Na3Cr2ZrTe6 (C2/m) / r2SCAN+rVV10 / Vzz at the Cr nucleus: -0.25 ×10²¹ V/m² / quadrupole asymmetry parameter for chromium: 0.96 / Cr quadrupolar coupling magnitude: 0.900 MHz / highest-frequency Cr NQR line: 0.514 MHz / Vzz at the Zr nucleus: 0.45 ×10²¹ V/m² / quadrupole asymmetry parameter for zirconium: 0.17
intermetallic Ni₁₄PtAu (Amm2, #38) / r2SCAN / number of 3d electrons per nickel atom in filled states: 8.8 / band center ε_3d − EF of occupied Ni states: -2.25 eV / number of 5d electrons per platinum atom in filled states: 9.1 / band center ε_5d − EF of occupied Pt states: -4.08 eV / number of 5d electrons per gold atom in filled states: 9.6 / band center ε_5d − EF of occupied Au states: -5.81 eV
Ba₃Zn₆Si₄TeO₂₀ (C2/m, #12) / r2SCAN / me*: 0.46 m_0
KNi(N₂HS₂)(CN)₂ (P2₁/c, #14) / r2SCAN+rVV10 / shortest N–H bond length: 1.03 Å / shortest C–N bond length: 1.17 Å / shortest N–S bond length: 1.55 Å / shortest Ni–C bond length: 1.81 Å / shortest K–N bond length: 2.78 Å
intermetallic EuMgZn (P6̄2m, #189) / r2SCAN / N(EF): 0.90 per eV per atom
Rb2Zn3AcF12 (R-3m) / r2SCAN / Zn quadrupolar coupling magnitude: 5.96 MHz / highest-frequency Zn NQR line: 1.77 MHz / Vzz at the Ac nucleus: 31.1 ×10²¹ V/m² / quadrupole asymmetry parameter for actinium: 0.00
C₁₄H₂₆CdN₂O₁₂ (P1̄, #2) / r2SCAN+rVV10 / me* at 2° from a: 2.2 m_0 / electron effective mass along a direction 14° from [011̄]: 14 m_0
intermetallic La₃Fe (Cmcm, #63) / r2SCAN / average La Bader charge: 0.51 e / average Fe Bader charge: -1.53 e